tetragonal spinel Mn2CuO4 was studied in r2SCAN+U, where its daylight transmittance of a 10 nm film equals 74 %, its spectral width of the indefinite-permittivity range equals 0.00 eV and its average imaginary part of the interband relative permittivity (800–2500 nm) equals 9.1.